At the DFT-r2SCAN level, FeF3 (Pm-3m) (-0.8% biaxial strain in the (001) plane) shows a maximum site-projected spin moment of 4.354 μ_B, an E_strained − E_unstrained of 2.229 meV atom⁻¹ and an average in-plane normal stress (+ tensile, − compressive) of -2.542 GPa. Measurements on unstrained FeF3 (pyrochlore, Fd-3m) find an ordered moment of 3.32 μB (for Fe, neutron diffraction).
According to DFT-PBE, cubic iron monosilicide (Fm-3m) (remark: not the ground state) has a mean atomic volume of 13.1 A^3/atom.
According to DFT-PBE, monoclinic Al2In2As2SbP (Pm) (+1% equibiaxial strain in (100)) has a lattice parameter a of 5.952 Å, a lattice parameter b of 4.293 Å, a c-axis lattice parameter of 8.595 Å, a ρ of 4.432 g/cm3, a mean nearest-neighbour (NN) spacing of 2.532 Å and a shortest P–X distance (X in the first shell) of 2.421 Å.
According to rVV10, rhombohedral InSbSe3 (R3m) (+1.5% biaxial strain parallel to (0001), zero out-of-plane strain) (remark: without LO-TO splitting) has a highest-frequency Γ mode without LO–TO splitting of 184 cm-1.